formula, space group, method, remark, lowest optical phonon frequency at Γ (imaginary shown as negative) [1/cm]
Hf2TiNb3C2, "P3m1, No. 156", PET-OMat-S (machine-learned potential), -, 29.14
AuH, P63mc, r2SCAN, doubtful, -95.08
Ta4Mo, R-3m, PET-OMat-S (machine-learned potential), -, 113.1
ordered Ti2Sn0.5Si0.5C, "P-6m2, No. 187", PET-OMat-S (machine-learned potential), -, 93.45
ordered Ga0.8Al0.2As0.4Sb0.6, "Imm2, No. 44", PET-OMAD-S (machine-learned potential), -, 49.25
Ru7Ni, "Fm-3m, No. 225", r2SCAN, -, 85.94
Mn2Fe5Pd, "P4mm, No. 99", MACE-MPA-0 (machine-learned potential), -, 84.42
Zr3NbSe8, "P-6m2, No. 187", GFN1-xTB (tight binding), doubtful: it relaxed to a cell whose proportions differ from the given one's by over 8%, -35.41
AuAs3O8, "C2/m, No. 12", PBEsol, -, -82.52
Zr2CoIn8, "P4/mmm, No. 123", PBEsol, -, 53.34
LaLuCu2O4, "P-3m1, No. 164", PBEsol, -, 24.31
Co3PdNi4, "Pmm2, No. 25", EAM (force field), -, 63.29
SrTe3, "P-421m, No. 113", MACE-MPA-0 (machine-learned potential), -, 24.84
V2NbIr3, P4/mmm, HSE06, -, 69.92
CsSr2BiO5, "Immm, No. 71", SevenNet-l3i5 (machine-learned potential), -, 58.80
ordered LaPd2Sn1.5Si0.5, "P-4m2, No. 115", PBEsol, -, 31.27